Calculated properties

compound; system; method; remark; result
a free-standing (101) film of 8 cation layers cut from polar orthorhombic (Pca21) HfO2; polar axis c, with 1 × (F⁻ added on the positive face and H⁺ added on the negative face) per 36 Å² cell; HSE06 on r2SCAN+rVV10 geometries; "not checked against measurements; sensitive to the arrangement of H; the k-mesh can miss a band edge"; "electron affinity from the bulk CBM at the positive polar surface 1.74 eV; E_vac − E_CBM(bulk) at the negative polar face 0.74 eV"
vacuum-separated Hf0.5Zr0.5O2 (100) slab containing 8 cation planes and constructed from the tetragonal structure (space group P42/nmc); indexed with a = 3.6 Å, b = 3.6 Å, c = 5.2 Å, alternating Hf/Zr layers, coverage of 3 H2O per 37 Å² surface cell on each side; one-shot HSE06 on r2SCAN+rVV10 orbitals and geometries; "not checked against measurements; it may have no barrier to the lower form; some molecules are loosely bound and turn easily; sensitive to the arrangement of H; only metastable; the k-mesh can miss a band edge"; electron affinity from the bulk CBM, averaged over both surfaces 1.33 eV
unsupported (101) slab of rutile TiO2 (space group P42/mnm) containing 4 cation layers; pristine surface; HSE06 on r2SCAN+rVV10 geometries; "not checked against measurements; the k-mesh can miss a band edge"; electron affinity from the bulk CBM, averaged over both surfaces 4.22 eV
vacuum-separated ZrO2 (100) slab containing 2 cation planes and constructed from the antipolar orthorhombic structure (space group Pbca); 10.1 x 5.3 x 5.1 Å reference cell for hkl, uncovered surfaces; one-shot HSE06 on r2SCAN+rVV10 orbitals and geometries; "not checked against measurements; the k-mesh can miss a band edge"; electron affinity from the bulk CBM, averaged over both surfaces 2.48 eV